Within DFT (r2SCAN), tetragonal Fe3Co2NiSi2 [P4_2/mcm] is found to have a heat of formation of -0.36 eV atom⁻¹.
Within DFT (r2SCAN), monoclinic Al2VO5 [C2/c] is found to have a heat of formation of -3.03 eV atom⁻¹.
Within r²SCAN+rVV10, rhombohedral Pt7Hf6SnS28 [R-3] is found to have a heat of formation of -1.01 eV atom⁻¹.
tetragonal Sc2Cu2In [P4/mbm] was studied in DFT (r2SCAN), where its heat of formation equals -0.42 eV atom⁻¹.
Within HSE06+D3, tetragonal SrCu2SiTe4 [I-42m] is found to have a heat of formation of -0.53 eV atom⁻¹.
orthorhombic Li2GeAs2 [Fdd2] was studied in r²SCAN+rVV10, where its heat of formation equals -0.47 eV atom⁻¹.
CdGeN2 [Pna21] was studied in r²SCANh, where its heat of formation equals -0.11 eV atom⁻¹.
rhombohedral LuYSbS [R3m] was studied in rev-vdW-DF2, where its heat of formation equals -1.54 eV atom⁻¹.
Within DFT (r2SCAN), rhombohedral Ra3PbO [R-3] is found to have a heat of formation of -1.14 eV atom⁻¹.
CdZnSb2 [Pca21] was studied in DFT (r2SCAN), where its heat of formation equals -0.07 eV atom⁻¹.
Within DFT (r2SCAN), orthorhombic Zr2Nb2MoN6 [Cmcm] is found to have a heat of formation of -1.48 eV atom⁻¹.
triclinic Bi4As4O11S [P1] was studied in r²SCAN+D4, where its heat of formation equals -1.27 eV atom⁻¹.
orthorhombic LiGaTe2 [Pna2_1] was studied in r²SCAN+rVV10, where its heat of formation equals -0.71 eV atom⁻¹.
trigonal Li2Cu5Zn5 [P3m1] was studied in DFT (r2SCAN), where its heat of formation equals -0.13 eV atom⁻¹.
Within DFT (r2SCAN), monoclinic Y2Os3Ge5 [C2/c] is found to have a heat of formation of -0.50 eV atom⁻¹.
tetragonal HfTaWB2 [P4/mbm] was studied in DFT (r2SCAN), where its heat of formation equals -0.70 eV atom⁻¹.
tetragonal ScTaO4 [I4_1/a] was studied in DFT (r2SCAN), where its heat of formation equals -3.43 eV atom⁻¹.
triclinic MgNb6O16 [P1] (NM calculation) was studied in DFT (r2SCAN), where its heat of formation equals -2.87 eV atom⁻¹.
Measurements on MgS (Fm-3m) find a formation enthalpy of -346 kJ/mol (298.15 K). Within r²SCAN+U+rVV10, rock-salt MgS [Fm-3m] is found to have a heat of formation of -1.70 eV atom⁻¹.
tetragonal Sr2BeSi2O7 [P-42_1m] was studied in DFT (r2SCAN), where its heat of formation equals -3.22 eV atom⁻¹.
monoclinic MgAl2SiN4 [P2_1] was studied in DFT (r2SCAN), where its heat of formation equals -1.46 eV atom⁻¹.
Within r²SCAN+rVV10, trigonal KTlBi2 [P-3m1] is found to have a heat of formation of -0.18 eV atom⁻¹.
Within DFT (r2SCAN), tetragonal Hf3Al7Si2 [I-4m2] is found to have a heat of formation of -0.41 eV atom⁻¹.
Mg2SiB2 [P-6m2] was studied in DFT (r2SCAN), where its heat of formation equals -0.04 eV atom⁻¹.